DD-PBE0 on HSE06 geometries predicts that an In substitutional in diamond (carbon) (+1 charge state, spin-1, near-C_3v symmetry) (remark: such values missed their lab check; not corrected for spin contamination) has a spin-spin contribution to the zero-field splitting D of 1658 MHz and a spin-spin ZFS parameter abs(E_SS) of 0.00 MHz.